hydroxylated α-cristobalite SiO2(101) (single silanols, 4.9 OH/nm²), O atom (in C9H17N2O3Zr; bonded to C and O; accepting an H bond from O; one of 2 alike) of the adsorbed product of the step O-Zr(C5H5)(NMe2)2* + O3 → O-Zr(NMe2)2(C5H5O3)* (earlier: ZrCp(NMe2)3 binds at O-H and loses NMe2 as HNMe2), coverage = 0.61/nm2; r2SCAN ΔSCF on r2SCAN+rVV10 geometries (remark: not checked against measurements; the product may have lower forms; less sure, as electrons probably drifted into a level that the hole pulls down); ΔBE(O 1s) vs. O bonded to O in O3(g): -2.47 eV; final-state term of the O 1s CLS (ref. O bound to O in gas-phase O3): -2.22 eV
SiO2 on Si(110), O atom (bonded to 2 Si at 1.62 to 1.66 Å with an angle of 136°; 3.8 Å from the defect's centre; 0.2 Å into the amorphous SiO2 from the interface) at interstitial H (charge -1; 1.3 Å into the amorphous SiO2 from the interface) in a stack; r2SCAN ΔSCF on HSE06 geometries (remark: atoms' shifts narrowly missed their lab check; one small model of the interface); O 1s CLS vs. mean BE inside defect-free a-SiO2: -1.33 eV
non-crystalline Ga-Zn oxide of metal composition Ga:Zn = 1:2, O atom (neighbours Ga at 1.84 Å (which has 4 O), Zn at 1.88 Å (4 O), Zn at 1.90 Å (4 O)), no defects, quench #5; r2SCAN ΔSCF (remark: not checked against measurements; a learned potential made the glass); ΔBE(O 1s) relative to the O mean in the defect-free film: 0.07 eV
non-crystalline HfO2 confined between the (001) faces of two Ti3AlC electrodes, O atom (bonded to 1 Ti at 2.00 Å and 2 Hf at 2.00 to 2.04 Å; 4.1 Å from the defect's centre; 2.0 Å into the amorphous HfO2 from the electrode's outer plane) at a C vacancy (2.0 Å into the electrode from the electrode's outer plane) in a stack; PBEsol ΔSCF on r2SCAN geometries (remark: atoms' shifts narrowly missed their lab check; one small model of the interface; the stack's own moments are left out); O 1s binding energy shift with respect to the same atom without the defect: -0.01 eV; initial-state contribution to the O 1s core-level shift relative to the same atom without the defect: 0.03 eV; core-hole screening contribution to the O 1s shift with respect to the same atom in the absence of the defect: -0.04 eV
HfO2/SiO2 on Si0.75Ge0.25(001) strained to Si, O atom (bonded to 1 Si at 1.62 Å and 1 Sb at 2.02 Å with an angle of 151°; bonded to the added Sb; at the Si0.75Ge0.25/SiO2 interface at the channel's upper face) at a Si dangling bond (backed by one Ge, one O and one Si) with Sb in place of the Si (charge 0; 0.3 Å into the Si0.75Ge0.25 from the Si0.75Ge0.25/SiO2 interface at the channel's upper face) in a stack; PBEsol ΔSCF on HSE06 geometries (remark: atoms' shifts narrowly missed their lab check; one small model of the interface; the alloy is an ordered stand-in); O 1s binding energy shift with respect to the same atom without the defect: -0.88 eV; initial-state contribution to the O 1s core-level shift relative to the same atom without the defect: -0.46 eV; core-hole screening contribution to the O 1s shift with respect to the same atom in the absence of the defect: -0.42 eV
hydroxylated α-Al2O3(0001) slab carrying 15.3 bridging OH groups per square nanometer of surface, O atom (in C4H10AlO3; bonded to 2 O) of the adsorbed product of the step O-AlEt2* + O3 → O-AlEt(CH2CH2-OOOH)* (earlier: AlEt3 monomer binds at O-H and loses Et as C2H6), coverage = 0.73/nm2; PBEsol ΔSCF on r2SCAN+rVV10 geometries (remark: not checked against measurements; the product may have lower forms; less sure, as electrons probably drifted into a level that the hole pulls down); core-level O 1s binding-energy shift relative to O bonded to 2 O in gaseous O3: -8.22 eV
baddeleyite (zirconium(IV) oxide), magnesium–titanium complex (Mg_Zr–Ti_Zr), charge 0, atom: O with 1 O at 1.50 Å, 1 Mg at 2.04 Å and 1 Zr at 2.22 Å, 2.0 Å from the defect; PBEsol ΔSCF on r2SCAN geometries (remark: such values missed their lab check; less sure, as charge may have moved towards the hole); O 1s core-level shift relative to the same site in the perfect crystal: 2.07 eV; O 1s BE shift referenced to the mean over O sites in the pristine host: 1.84 eV
a-ZrO2 with Pt(111) top and bottom electrodes, O atom (bonded to 3 Zr at 2.04 to 2.16 Å; 4.5 Å into the amorphous ZrO2 from the electrode's outer plane) in a stack; PBEsol ΔSCF on r2SCAN geometries (remark: atoms' shifts narrowly missed their lab check; one small model of the interface; the shift's zero is unsure by a few tenths of an eV); O 1s BE shift (reference: mean peak position in amorphous ZrO2, 3–5.5 Å from the metal): 0.11 eV; initial-state part of the O 1s XPS chemical shift, measured from the mean peak position 3–5.5 Å away from the metal in the amorphous ZrO2: -0.05 eV; final-state screening component of the O 1s XPS shift relative to the mean line 3–5.5 Å into the amorphous ZrO2 from the metal: 0.16 eV
amorphous In-Ga-Zn-O (In:Ga:Zn = 3:2:1), O atom (of a hydroxyl; neighbours Ga at 2.04 Å (which has 5 O), In at 2.22 Å (6 O), In at 2.41 Å (6 O); H at 0.972 Å; 0.97 Å from the defect) at interstitial H (charge +1; as a hydroxyl; nearest metals Ga at 2.5 Å, In at 2.6 Å, In at 2.8 Å, In at 3.1 Å and In at 3.3 Å); r2SCAN ΔSCF (remark: a learned potential made the glass; without the cell's charged background, about 0.2 eV higher per unit of positive charge); ΔBE(O 1s) relative to the O mean in the defect-free film: 1.80 eV
amorphous In-Ga-Zn oxide (In:Ga:Zn = 4:1:1), O atom (of those within 4 Å) whose 1s level changes most at an O vacancy (charge 0); LAK ΔSCF on r2SCAN geometries (remark: not checked against measurements; a learned potential made the glass; some sites may ionize in a larger cell; some sites aren't minima in HSE06; some sites include a lasting rearrangement of the glass); mean O 1s binding energy of the 3 sites bound to 3 In minus that of all O atoms in the defect-free film: -0.34 eV; average O 1s BE shift for the 3 sites with 3 In and 1 Zn nearest neighbors (vs. the O mean in the defect-free film): 0.03 eV; mean O 1s binding energy of the 6 sites bound to 4 In minus that of all O atoms in the defect-free film: -0.05 eV
hydroxylated monoclinic HfO2(-111) surface (2.3 terminal OH/nm², 2.3 bridging OH/nm²), O atom (bonded to N, and to Hf of the surface) of intact adsorbed Co(CO)3(NO), coverage = 0.76/nm2; HSE06 ΔSCF on r2SCAN+rVV10 geometries (remark: not checked against measurements; a bond of the surface opens); O 1s binding energy shift relative to O bonded to N in gas-phase Co(CO)3(NO): -2.34 eV
non-crystalline Ga-Zn oxide of metal composition Ga:Zn = 2:1, O atom (neighbours Ga at 1.84 Å (which has 3 O), Zn at 1.86 Å (3 O), Zn at 1.93 Å (4 O); 2.34 Å from the defect) at an O vacancy (charge 0; the missing O was bonded to 2 Ga and 1 Zn; nearest metals Ga at 1.5 Å, Ga at 1.6 Å, Zn at 2.4 Å, Zn at 3.1 Å and Ga at 3.2 Å); LAK ΔSCF on r2SCAN geometries (remark: not checked against measurements; a learned potential made the glass); ΔBE(O 1s) relative to the O mean in the defect-free film: -0.55 eV
Si2N2O (Cmc21), vanadium (V, which isn't a vacancy) on Si's site, charge +1, atom: O with 1 Si at 1.65 Å and 1 V at 1.73 Å, 1.7 Å from the defect; PBEsol ΔSCF on r2SCAN geometries (remark: such values missed their lab check); O 1s core-level binding energy shift from the defect-free crystal: 0.30 eV
hexagonal lanthanum sesquioxide (P-3m1), germanium–silicon complex (Ge_La–Si_La), charge 0, atom: O with 1 Si at 1.64 Å and 3 La at 2.53 to 3.26 Å, 1.6 Å from the defect; PBEsol ΔSCF on r2SCAN geometries (remark: such values missed their lab check); O 1s core-level shift relative to the same site in the perfect crystal: 0.69 eV; O 1s BE shift referenced to the mean over O sites in the pristine host: 0.82 eV
HfO2/GaN(0001), O atom (bonded to 3 Hf at 2.05 to 2.14 Å; 3.0 Å from the defect's centre; 1.5 Å into the amorphous HfO2 from the interface at the N face (000-1) of GaN) at an N dangling bond (backed by three Ga) (charge -1; 1.1 Å into the GaN from the interface at the N face (000-1) of GaN) in a stack; r2SCAN ΔSCF on HSE06 geometries (remark: atoms' shifts narrowly missed their lab check; one small model of the interface); O 1s binding energy shift with respect to the same atom without the defect: -0.16 eV
non-crystalline In-Zn oxide of metal composition In:Zn = 1:2, O atom (neighbours Zn at 1.90 Å (which has 4 O), Zn at 1.92 Å (4 O), Zn at 1.96 Å (4 O), Zn at 2.16 Å (4 O); 3.8 Å from the defect) at an O vacancy holding one H (charge -1; as H on metal; the missing O was bonded to 2 In and 2 Zn; nearest metals Zn at 1.9 Å, In at 1.9 Å, Zn at 2.4 Å, In at 2.6 Å and Zn at 3.0 Å); r2SCAN ΔSCF (remark: not checked against measurements; a learned potential made the glass; it may ionize in a larger cell; metals trap two of the electrons, and in HSE06 such forms are almost never as stable as charge +1; without the cell's charged background, about 0.2 eV higher per unit of positive charge); ΔBE(O 1s) relative to the O mean in the defect-free film: 0.06 eV
clean Cu2O(111) surface, O atom (in C2F3O2; bonded to C, and to Cu of the surface) of reacted CF3COOH (split into C2F3O2 (on Cu) and H (on O)), coverage = 0.81/nm2; PBEsol ΔSCF on r2SCAN+rVV10 geometries (remark: not checked against measurements; another termination may be more stable; the surface is metastable, as it has a lower form; includes a rearrangement of the slab; other products may be lower); O 1s binding energy shift relative to O bonded to C in gas-phase CF3COOH: -2.12 eV
a-Al2O3 on (-201)-oriented β-Ga2O3, O atom (bonded to 3 Al at 1.74 to 1.90 Å; 2.6 Å from the defect's centre; 4.7 Å into the amorphous Al2O3 from the other interface) at an O vacancy (charge +2; 5.4 Å into the amorphous Al2O3 from the interface) in a stack; HSE06 ΔSCF (remark: atoms' shifts narrowly missed their lab check; one small model of the interface; the glass has partly ordered; includes a wider rearrangement of the stack; atoms move off their sites); O 1s binding energy shift with respect to the same atom without the defect: 0.70 eV
amorphous Al2O3 on an amorphous InGaZn4O7 substrate, O atom (bonded to 2 Al at 1.75 to 1.84 Å and 1 In at 2.23 Å; 1.3 Å into the amorphous Al2O3 from the interface) in a stack; PBEsol ΔSCF on HSE06 geometries (remark: atoms' shifts narrowly missed their lab check; one small model of the interface); O 1s core-electron binding energy shift (ΔCEBE), with the a-Al2O3 interior average set to zero: -0.35 eV; initial-state contribution to the O 1s core-level shift relative to the mean line inside the amorphous Al2O3: 0.10 eV; final-state contribution to the O 1s core-level shift relative to the mean line inside the amorphous Al2O3: -0.45 eV
a-SiO2 on (001)-oriented β-Ga2O3, O atom (bonded to 2 Ga at 1.77 to 1.82 Å with an angle of 144°; 1.1 Å into the β-Ga2O3 from the interface) in a stack; r2SCAN ΔSCF on HSE06 geometries (remark: atoms' shifts narrowly missed their lab check; one small model of the interface); O 1s photoemission peak shift on the binding-energy scale, measured from the mean position inside the β-Ga2O3: -0.79 eV
atomistic model 3 of SiO2 on the basal planes of 4H-SiC, O atom (bonded to 2 Si at 1.64 to 1.66 Å with an angle of 135°; 2.6 Å from the defect's centre; 1.7 Å into the amorphous SiO2 from the interface at the C face (000-1) of 4H-SiC) at an O vacancy (charge 0; 1.7 Å into the amorphous SiO2 from the interface at the C face (000-1) of 4H-SiC) in a stack; r2SCAN ΔSCF on HSE06 geometries (remark: atoms' shifts narrowly missed their lab check; one small model of the interface); O 1s CLS vs. mean BE inside defect-free a-SiO2: -0.76 eV
bare Cu(111), O atom (bonded to C and Hf, and to Cu of the surface; one of 2 alike) of intact adsorbed Hf(OtBu)4, coverage 0.67 per nm²; r2SCAN ΔSCF on r2SCAN+rVV10 geometries (remark: not checked against measurements); core-level O 1s binding-energy shift (relative to O bonded to C and Hf in gaseous Hf(OtBu)4, after adding the adsorbate-free surface's work function): -0.70 eV; initial-state part of the O 1s shift (relative to O bonded to C and Hf in gaseous Hf(OtBu)4, after adding the adsorbate-free surface's work function): 1.48 eV; final-state (screening) part of the O 1s shift (relative to O bonded to C and Hf in gaseous Hf(OtBu)4, after adding the adsorbate-free surface's work function): -2.18 eV
amorphous HfO2 on amorphous In3GaZn2O8, O atom (bonded to 2 Hf at 1.97 to 2.04 Å and 1 Zn at 2.08 Å; 2.5 Å from the defect's centre; 1.6 Å into the amorphous HfO2 from the interface) at interstitial O (charge -2; 0.7 Å into the amorphous HfO2 from the interface) in a stack; PBEsol ΔSCF on HSE06 geometries (remark: atoms' shifts narrowly missed their lab check; one small model of the interface; includes a wider rearrangement of the stack); O 1s binding energy shift with respect to the same atom without the defect: -0.37 eV; initial-state contribution to the O 1s core-level shift relative to the same atom without the defect: -0.45 eV; core-hole screening contribution to the O 1s shift with respect to the same atom in the absence of the defect: 0.08 eV
amorphous HfO2 on monolayer WS2, O atom (bonded to 3 Hf at 1.97 to 2.20 Å; 2.1 Å from the defect's centre; 3.3 Å into the amorphous HfO2 from the interface) at an O vacancy (charge 0; 4.2 Å into the amorphous HfO2 from the interface) in a stack; HSE06 ΔSCF on HSE06+D3(BJ) geometries (remark: atoms' shifts narrowly missed their lab check; one small model of the interface); O 1s binding energy shift with respect to the same atom without the defect: 0.38 eV
amorphous In-Ga oxide (In:Ga = 1:1), O atom (neighbours Ga at 1.85 Å (which has 4 O), Ga at 1.88 Å (5 O), In at 2.21 Å (5 O); 3.9 Å from the defect) at an O vacancy (charge +2; the missing O was bonded to 2 In and 1 Ga; nearest metals In at 2.1 Å, In at 2.7 Å, Ga at 3.0 Å, Ga at 3.0 Å and Ga at 3.2 Å); r2SCAN ΔSCF (remark: not checked against measurements; a learned potential made the glass; includes a lasting rearrangement of the glass; without the cell's charged background, about 0.2 eV higher per unit of positive charge); ΔBE(O 1s) relative to the O mean in the defect-free film: -0.02 eV
(2×1)-reconstructed Si0.5Ge0.5(100) with each dimer atom capped by a single H, O atom (in C9H21O3Ti; bonded to C and Ti; one of 3 alike) of the adsorbed product of the step Si-H* + Ti(OiPr)4 → Si-Ti(OiPr)3* + iPrOH, coverage = 0.82/nm2; HSE06 ΔSCF on r2SCAN+rVV10 geometries (remark: not checked against measurements; one random arrangement of the alloy; the product may have lower forms); ΔBE of O 1s with respect to O bonded to C and Ti in isolated gas-phase titanium tetraisopropoxide: -0.30 eV
monoclinic HfO2(010) between TiN(001) electrodes with 7.5 more O per nm², O atom (bonded to 2 Ti at 1.92 to 2.11 Å and 1 Hf at 2.07 Å; 2.9 Å from the defect's centre; 1.8 Å into the monoclinic HfO2(010) from the electrode's outer plane) at N on O's site (1.5 Å into the monoclinic HfO2(010) from the electrode's outer plane) in a stack; r2SCAN ΔSCF (remark: atoms' shifts narrowly missed their lab check; one small model of the interface; includes a wider rearrangement of the stack); O 1s binding energy shift with respect to the same atom without the defect: -0.69 eV
diamond(100)-2×1, clean, symmetric-dimer model, O atom (in C2H3O2; bonded to C, and to C of the surface; one of 2 alike) of reacted acetic acid (split into C2H3O2 (on C) and H (on C)), coverage = 0.99/nm2; r2SCAN ΔSCF on r2SCAN+rVV10 geometries (remark: not checked against measurements; other products may be lower); O 1s binding energy shift relative to O bonded to C in gas-phase AcOH: -0.69 eV; O 1s binding-energy shift excluding final-state relaxation, relative to O bound to C in gaseous AcOH: 1.67 eV; final-state relaxation contribution to the O 1s chemical shift from oxygen bonded to carbon in the free AcOH molecule: -2.36 eV
amorphous SiO2 on an amorphous InGaZnO4 substrate, O atom (bonded to 1 Si at 1.59 Å and 1 Zn at 1.88 Å with an angle of 134°; 1.7 Å from the defect's centre; 0.7 Å into the amorphous InGaZnO4 from the interface) at interstitial H (charge +1; 2.5 Å into the amorphous InGaZnO4 from the interface) in a stack; PBEsol ΔSCF on HSE06 geometries (remark: atoms' shifts narrowly missed their lab check; one small model of the interface); O 1s CLS vs. mean BE inside defect-free a-InGaZnO4: 0.48 eV; initial-state component of the O 1s binding-energy shift, referenced to the average peak position inside the pristine a-InGaZnO4: -0.48 eV; O 1s CLS, screening part (ref. mean line inside defect-free a-InGaZnO4): 0.96 eV
non-crystalline In-Zn oxide of metal composition In:Zn = 2:1, O atom (of a hydroxyl; neighbours In at 2.11 Å (which has 5 O), In at 2.28 Å (6 O); H at 0.994 Å; 0.99 Å from the defect) at interstitial H (charge +1; as a hydroxyl; nearest metals Zn at 2.5 Å, In at 2.6 Å, In at 2.6 Å, Zn at 2.7 Å and In at 2.8 Å); LAK ΔSCF on r2SCAN geometries (remark: a learned potential made the glass; without the cell's charged background, about 0.2 eV higher per unit of positive charge); ΔBE(O 1s) relative to the O mean in the defect-free film: 1.33 eV